Simulation summary

At the optB88-vdW//r²SCAN+rVV10 level, the reaction HfCl4 → HfCl3* + Cl* (opening one of the surface's Si-O bonds) on dried amorphous SiO2, with strained, exposed Si and 1.4 free OH per nm² (1.45 nm² cell) (remark: r2SCAN+rVV10 missed its lab check on barriers; a higher saddle may lie on the way; one patch of a glass that a learned potential made; the slab has a lower form) shows a transition-state energy relative to the adsorbed state of 0.39 eV and an apparent barrier (transition state vs. separated reactants) of -0.86 eV.
At the rev-vdW-DF2//r²SCAN+rVV10 level, the etch step (*Si)3SiF + FNO(g) → (*Si)2SiF2 + *Si(NO) (FNO breaking the Si-Si back bond) on Si(111) with one F bonded to every outermost Si atom (lateral cell area of 1.15 nm²) (remark: r2SCAN+rVV10 missed its lab check on barriers; a lower path may exist; a structure isn't fully relaxed; its electronic state is in doubt; the path was followed in a higher electronic state) shows an activation energy from an intermediate of 0.52 eV.
At the optB88-vdW//r²SCAN+rVV10 level, the reaction Ru(dmbd)(CO)2* + H2 → RuH(CO)2(dmbd·H)* on amorphous Si3N4 with 4.3 NH2 and 4.3 NH per nm², carrying the product of Ru(dmbd)(CO)3 → Ru(dmbd)(CO)2* + CO (lateral cell area: 1.16 nm²) (remark: not checked against measurements; a higher saddle may lie on the way; its edge-sharing tetrahedra may be unusually reactive; one patch of a glass that a learned potential made; the slab has a lower form) shows a transition-state energy relative to the adsorbed state of 1.04 eV and an apparent barrier (transition state vs. separated reactants) of 0.93 eV.
At the RPBE//r²SCAN+rVV10 level, the reaction AsH3(g) + H* → AsH2* + H2(g) (exchange with a surface group; the two bonds swap partners) at a surface Ge atom on Ge(110) surface with H termination (1.36 nm² slab cell) (remark: not checked against measurements) shows a forward reaction barrier from the adsorbed state of 1.87 eV, an apparent activation energy (TS relative to the separated reactants) of 1.95 eV, an Eb,rev referenced to the adsorbed products of 2.11 eV and an overall activation energy, largest rise from any state to a later one, with desorption included of 1.95 eV.
According to RPBE//r²SCAN+rVV10, the reaction SiH2* → Si* + H2(g) (elimination from an adsorbed fragment; the group's H leaves with one of its own H atoms) bridging neighbouring atoms of two dimers in one row (Ge and Ge) on otherwise H-covered Ge/Si(001)-(2×1) with 1 ML Ge (2.36 nm² slab cell) (remark: not checked against measurements) has a reaction barrier of 1.87 eV and an Eb,rev referenced to the adsorbed products of 0.92 eV.